| Formula | Case | Method | Remark | Result |
|---|---|---|---|---|
| beta-Si3N4 | nitrogen vacancy, charge +2, spin 1/2, on the N site with 3 Si at a mean 1.73 Å, about Cs symmetry, nucleus: N with 3 Si at 1.68 to 1.76 Å, 1.68 Å from the atom with the most spin, mean of 2 alike | hybrid DFT (HSE06) | this charge is never the stable one | isotropic ¹⁴N hyperfine coupling a 12.9 MHz; axial ¹⁴N hyperfine coupling b (A∥ = a + 2b) 2.19 MHz; quadrupole coupling eQVzz/h of ¹⁴N -1.95 MHz; field-gradient asymmetry η 0.22; net spin on the atom (in its Voronoi cell) 0.044 electrons; net s spin on the atom (in its PAW sphere) 0.005 electrons |
| w-AlN | nitrogen on the aluminum site, charge +3, spin 1/2, about Cs symmetry, nucleus: N with 4 Al at 1.86 to 1.91 Å, 2.9 Å from the atom with the most spin, mean of 2 alike | DD-PBE0 on HSE06 geometries | - | isotropic ¹⁴N hyperfine coupling a 3.52 MHz; axial ¹⁴N hyperfine coupling b (A∥ = a + 2b) 2.29 MHz; quadrupole coupling eQVzz/h of ¹⁴N -0.07 MHz; net spin on the atom (in its Voronoi cell) 0.039 electrons |